Computed values

r²SCAN+rVV10 gives the reaction W-O + H2S → W-SH + H-O of one molecule with one W-O bond in amorphous phase of WO₃ (with the unreacted molecule near a typical 1.81 Å bond between the W to be attacked (4 O neighbors) and the leaving O (2 W neighbors, bond angle 124°)) (remark: a learned potential made the glass; its cells are open ones, with large voids) an internuclear distance r between the attacked tungsten and the leaving oxygen of 1.84 Å, a distance of the molecule's sulfur atom from the attacked tungsten atom of 2.81 Å, a S(molecule)–H(transferred) distance of 1.34 Å and a distance d(O–H) between the leaving and transferred atoms of 3.35 Å.